| Compound | Case | Method | Remark | IIR lost per cell (one line of equal height) [km/mol] |
|---|---|---|---|---|
| amorphous SiO2 with 4.1 OH per nm² | loss peak (mostly the symmetric C-H stretch of CH2 bonded to C and N) in the infrared difference spectrum (after less before, reacting groups only, field normal to the surface, 20 cm-1 line width) of the step O-H* + O-Hf(NEtMe)3* → (O)2Hf(NEtMe)2* + HNEtMe (earlier: Hf(NEtMe)4 binds at O-H and loses NEtMe as HNEtMe), 1.5 nm² cell | r2SCAN+rVV10 | not checked against measurements; one small patch, and a learned potential made the glass; the product may have lower forms | 85 |
| Si(110) covered with hydrogen except at the reacting site | loss peak (mostly the Si-H stretch of SiH bonded to three Si) in the infrared difference spectrum (after less before, reacting groups only, field normal to the surface, 20 cm-1 line width) of the step SiH2Cl2(g) → SiHCl2* + H* (at two bonded surface atoms (bare Ge and bare Ge)), cell covering 1.3 square nanometres | r2SCAN+rVV10 | not checked against measurements; this method's intensities are noisy on Si and Ge, and weak ones by twofold or more; the product may have lower forms | 16 |